Simulation summary

Q: What does HSE06 hybrid DFT give for B substituting for Si in orthorhombic MgSiN2 (Pna21) (1 in 8) (remark: doubtful: it includes the strain energy of another functional's geometry)?
A: The substitution energy is 4.1 eV.

Task: estimate the r2SCAN meta-GGA result for neutral V_Al (site 3 of 4) in Al₄GaIn₃N₈ (Cm) (32-atom supercell).
Answer: theoretical widest gap near the Fermi level 0.972 eV and theoretical gap between filled and empty levels 0.000 eV

Q: What does HSE06 hybrid DFT give for Te substituting for Mg (4-fold site) in Mg2SiO4 (Cmc21) (1 in 20)?
A: The lattice constant a is 2.776 Å, the lattice constant b is 9.420 Å, the lattice constant c is 9.526 Å and the change in volume per atom is 2.910 %.

Q: What does HSE12s give for In₂Ag₂Se₃S (Pc)?
A: The theoretical band gap is 1.4 eV.

Task: estimate the PET-OMat-S (machine-learned potential) result for Ti6W3CoNi2 (Cmmm).
Answer: bulk modulus 167 GPa

Q: What does r2SCAN meta-GGA give for neutral Arᵢ in VZrI₆ (P3̄1m) (24-atom supercell) (remark: not the ground state)?
A: The net spin moment of the cell is 9 μB and the largest spin moment on one atom is 2.610 μB.

Q: What does DFT (PBEsol) give for Pb_Cr in C15 Cr₂Nb (Fd3̄m) (site fraction 1/16)?
A: The density of states within about 0.4 eV of the Fermi level is 1.004 states/eV per atom.

Q: What does MS1 give for the (110) surface of CrPt5 (P4/mmm) (3.8 Å film) (remark: doubtful: the cells may differ in a second way, such as a distortion that only some of them made, so their differences needn't come from the stated change)?
A: The net moment is 0.3 μB/atom.

Task: estimate the DFT (PBEsol) result for the (110) face of Cr₄W (I4/m) (t_film = 4.6 Å).
Answer: surface energy 3.8 J/m2

Q: What does r2SCAN meta-GGA give for AlYLa₆ (P4/mmm)?
A: The lattice constant a is 5.069 Å and the lattice constant c is 10.48 Å.

Q: What does HSE06 hybrid DFT give for neutral Asᵢ in VBaAsO₆ (P312) (27-atom supercell)?
A: The theoretical widest gap near the Fermi level is 2.692 eV, the theoretical gap between filled and empty levels is 2.692 eV, the net spin moment of the cell is 3 μB and the largest spin moment on one atom is 0.825 μB.

Task: estimate the DFT (PBEsol) result for the (001) surface of SrIrO4 (C2/c) (5.1 Å film).
Answer: work function 4.9 eV